Simulation summary

When Al₃BiO₆ [R3, No. 146] is calculated with DFT-PBE, the electron band mass is 0.63 mₑ.

When Al₂Sc₃N₅ [C2/m, No. 12] (under uniaxial strain of +0.75% in the [100] direction) is calculated with DFT-PBEsol, the unit cell dimension a is 10.15 Å, the b lattice parameter is 3.044 Å, the length of lattice vector c is 7.490 Å, the ρ is 4.245 g/cm3, the average nearest-neighbor distance is 2.117 Å and the min. Al–1NN distance is 2.085 Å.